{"formula": "AsGa2In2N3", "sg": "Pmm2", "case": "+3.6% biaxial (010) strain at constant perpendicular cell length", "xc": "GFN1-xTB (tight binding)", "energy difference ΔE with respect to the unstrained lattice [meV/atom]": 22.34, "mean in-plane stress σ∥ (positive = tensile) [GPa]": 5.390}
{"formula": "As5Ga4In2P", "sg": "Pmm2", "case": "uniaxial [001] strain of -1.2%", "xc": "SevenNet-l3i5+D3(BJ) (machine-learned potential)", "energy difference ΔE with respect to the unstrained lattice [meV/atom]": 0.604, "longitudinal stress in uniaxial tension (+) or compression (−) [GPa]": -0.656}
{"formula": "FeGeRuTi", "sg": "F-43m", "case": "uniaxial [001] strain of +3%", "xc": "WC", "energy difference ΔE with respect to the unstrained lattice [meV/atom]": 10.52, "longitudinal stress in uniaxial tension (+) or compression (−) [GPa]": 8.551}
{"formula": "strontium zirconate (SrZrO3)", "sg": "Pnma", "case": "(001) biaxial strain, ε = +1%", "xc": "rigid-ion Morse (force field)", "energy difference ΔE with respect to the unstrained lattice [meV/atom]": 2.529, "mean in-plane stress σ∥ (positive = tensile) [GPa]": 2.869}
{"formula": "Cu2InMg3", "sg": "P4/mmm", "case": "(001) biaxial strain, ε = +1.5%", "xc": "HSE", "remark": "doubtful: this method may have relaxed the cell to another structure than the given one", "energy difference ΔE with respect to the unstrained lattice [meV/atom]": 3.164, "mean in-plane stress σ∥ (positive = tensile) [GPa]": 1.401}
{"formula": "ZnGa2SiAs4", "sg": "I-42m", "case": "+2% biaxial strain in the (100) plane", "xc": "GGA-PBEsol", "energy difference ΔE with respect to the unstrained lattice [meV/atom]": 6.147, "mean in-plane stress σ∥ (positive = tensile) [GPa]": 2.187}
{"formula": "Ba2O6SeZn", "sg": "Fm-3m", "case": "(001) biaxial strain, ε = +1.2%", "xc": "vdW-DF3-opt1", "energy difference ΔE with respect to the unstrained lattice [meV/atom]": 1.041, "mean in-plane stress σ∥ (positive = tensile) [GPa]": 1.169}
{"formula": "AlP", "sg": "P42/mnm", "case": "+3% biaxial strain in the (100) plane, other dimensions held", "xc": "GGA-PBEsol", "energy difference ΔE with respect to the unstrained lattice [meV/atom]": 21.50, "mean in-plane stress σ∥ (positive = tensile) [GPa]": 5.137}
{"formula": "Al3CuGaInO8", "sg": "R3m", "case": "(0001) biaxial strain, ε = -1.5%", "xc": "GGA-PBEsol", "energy difference ΔE with respect to the unstrained lattice [meV/atom]": 4.617, "mean in-plane stress σ∥ (positive = tensile) [GPa]": -4.989}
{"formula": "AsB2Sb", "sg": "R3m", "case": "uniaxial [1-100] strain of -1.5%", "xc": "GGA-PBEsol", "energy difference ΔE with respect to the unstrained lattice [meV/atom]": 2.743, "longitudinal stress in uniaxial tension (+) or compression (−) [GPa]": -3.698}
{"formula": "GeSi3", "sg": "P2/m", "case": "(010) biaxial strain, ε = -1%", "xc": "PET-OMat-S (machine-learned potential)", "energy difference ΔE with respect to the unstrained lattice [meV/atom]": 2.376, "mean in-plane stress σ∥ (positive = tensile) [GPa]": -1.815}
{"formula": "MgV2O6", "sg": "C2/m", "case": "-1.6% biaxial strain in the (001) plane", "xc": "GGA-PBEsol", "remark": "doubtful: this method may have relaxed the cell to another structure than the given one", "energy difference ΔE with respect to the unstrained lattice [meV/atom]": 0.992, "mean in-plane stress σ∥ (positive = tensile) [GPa]": -0.755}
{"formula": "Ga3Se2Te", "sg": "Cm", "case": "(001) biaxial strain, ε = -1%", "xc": "r²SCAN+D3(BJ)", "energy difference ΔE with respect to the unstrained lattice [meV/atom]": 1.139, "mean in-plane stress σ∥ (positive = tensile) [GPa]": -0.703}
{"formula": "MgO2Zn", "sg": "Cmmm", "case": "(001) biaxial strain, ε = +0.5%", "xc": "WC", "energy difference ΔE with respect to the unstrained lattice [meV/atom]": 0.262, "mean in-plane stress σ∥ (positive = tensile) [GPa]": 0.638}
{"formula": "AsAuCs2", "sg": "Cmcm", "case": "+1.5% biaxial (001) strain at constant perpendicular cell length", "xc": "PET-MAD-S 1.6 (machine-learned potential)", "energy difference ΔE with respect to the unstrained lattice [meV/atom]": 2.311, "mean in-plane stress σ∥ (positive = tensile) [GPa]": 0.629}
{"formula": "FrSe2Y", "sg": "R-3m", "case": "uniaxial [11-20] strain of -1.6%", "xc": "r²SCAN+SOC", "energy difference ΔE with respect to the unstrained lattice [meV/atom]": 1.537, "longitudinal stress in uniaxial tension (+) or compression (−) [GPa]": -0.929}
{"formula": "TiNiGe", "sg": "Pnma", "case": "-1% uniaxial strain along [010]", "xc": "MACE-MPA-0 (machine-learned potential)", "energy difference ΔE with respect to the unstrained lattice [meV/atom]": 0.540, "longitudinal stress in uniaxial tension (+) or compression (−) [GPa]": -1.244}
{"formula": "MgSe3Zn2", "sg": "I-4m2", "case": "(001) biaxial strain, ε = -3%", "xc": "PET-OMat-S (machine-learned potential)", "energy difference ΔE with respect to the unstrained lattice [meV/atom]": 9.489, "mean in-plane stress σ∥ (positive = tensile) [GPa]": -2.102}
{"formula": "GaAl2P2As", "sg": "P3m1", "case": "+1.5% biaxial strain in the (0001) plane", "xc": "r²SCAN", "energy difference ΔE with respect to the unstrained lattice [meV/atom]": 5.470, "mean in-plane stress σ∥ (positive = tensile) [GPa]": 2.752}
{"formula": "LuScAu2O6", "sg": "P2/m", "case": "+3% biaxial strain in the (100) plane", "xc": "mBEEF", "energy difference ΔE with respect to the unstrained lattice [meV/atom]": 22.19, "mean in-plane stress σ∥ (positive = tensile) [GPa]": 8.927}
{"formula": "2H-tungsten disulfide", "case": "(0001) biaxial strain, ε = +2%", "xc": "PET-OMAD-S+D3(BJ) (machine-learned potential)", "energy difference ΔE with respect to the unstrained lattice [meV/atom]": 12.88, "mean in-plane stress σ∥ (positive = tensile) [GPa]": 6.030}
{"formula": "CdMg2Se4Zn", "sg": "Cm", "case": "(001) biaxial strain, ε = +0.8%", "xc": "MACE-MPA-0 (machine-learned potential)", "energy difference ΔE with respect to the unstrained lattice [meV/atom]": 0.709, "mean in-plane stress σ∥ (positive = tensile) [GPa]": 0.522}
{"formula": "BiO2Y2", "sg": "I4/mmm", "case": "(100) biaxial strain, ε = +2.4%", "xc": "SevenNet-l3i5 (machine-learned potential)", "energy difference ΔE with respect to the unstrained lattice [meV/atom]": 6.692, "mean in-plane stress σ∥ (positive = tensile) [GPa]": 2.163}
{"formula": "AgCuIn2Se4", "sg": "I-4", "case": "applied [001]–[100] shear of +4.5%", "xc": "r²SCAN", "energy difference ΔE with respect to the unstrained lattice [meV/atom]": 4.168, "shear component of the stress tensor [GPa]": 1.134}